First-principles data

## L21 InPd₂Ti (110) surface, 4.5-Å-thick slab
optB88-vdW results
electronic DOS in a window of about ±0.2 eV centered on the Fermi energy: 1.123 states/eV per atom

## FePdSb₄ (001) surface in P2₁/c, no. 14, 6.4-Å-thick slab
HSE06 results
electronic DOS in a window of about ±0.2 eV centered on the Fermi energy: 0.306 states/eV per atom
spin polarization P close to the Fermi level: 3.97 %
maximum site-projected spin moment: 2.776 Bohr magnetons

## Au₂MnSn₆ (001) surface in Immm, no. 71, 7.1-Å-thick slab
HSE06 results
electronic DOS in a window of about ±0.2 eV centered on the Fermi energy: 0.460 states/eV per atom
spin polarization P close to the Fermi level: -23.28 %
maximum site-projected spin moment: 3.873 Bohr magnetons

## TaRh2 in Cmmm
BEEF-vdW results
electronic DOS in a window of about ±0.2 eV centered on the Fermi energy: 0.509 states/eV per atom